α-cristobalite SiO$_2$(101) slab terminated with NH$_2$ at 4.9 groups/nm², reaction N-H* + HfCp(NMe2)3 → N-Hf(NMe2)3* + CpH (HfCp(NMe2)3 = (cyclopentadienyl)tris(dimethylamido)hafnium), 1.63 nm² periodic slab, gas held at 10 Pa by transition-state theory on r2SCAN+rVV10 (remark: this method missed its lab check on sticking probabilities; a higher saddle may lie on the way; a lower path may exist; the slab has a lower form; the surface is metastable, as it has a lower form; with estimated vibrations) => log10 of the prefactor of the reaction from the adsorbed state in s⁻¹ at 250 °C 10.8, log10 of the forward rate constant from the adsorbed state (s⁻¹) at 250 °C -4.6